Computed values

DFT-r2SCAN predicts that indium(III) chloride (InCl$_3$) (space group C2/m) has a cohesive energy of 2.97 eV per atom. In the lab, InCl3 (C2/m) shows a cohesive energy of 2.92 eV per atom (heats of formation).
r²SCAN+rVV10 predicts that B2 RuAl (space group Pm-3m) has a cohesive energy of 5.92 eV per atom.
DFT-r2SCAN gives half-Heusler ZrCoSb a cohesive energy of 5.06 eV per atom.
AFQMC predicts that rock salt magnesium sulfide (geometry optimized with r2SCAN) has a cohesive energy of 4.02 eV per atom. Measurements on it find a cohesive energy of 3.83 eV per atom (heats of formation).
DFT-r2SCAN predicts that rock salt potassium bromide has a cohesive energy of 3.08 eV per atom. In the lab, it shows a cohesive energy of 3.08 eV per atom (NaCl type).
DFT-r2SCAN gives B20 chromium monosilicide a cohesive energy of 4.25 eV per atom.
DFT-r2SCAN predicts that ScCu$_2$ (space group I4/mmm) has a cohesive energy of 4.18 eV per atom.
r²SCAN+rVV10 predicts that half-Heusler HfPdSn (space group F-43m) has a cohesive energy of 5.65 eV per atom.